DFT results

TaSe2, Sb dopant on a Ta site (Sb_Ta) in a sheet, site fraction 1/12
functional: LDA
remark: doubtful: it includes the strain energy of another functional's geometry
substitution energy: 2.87 eV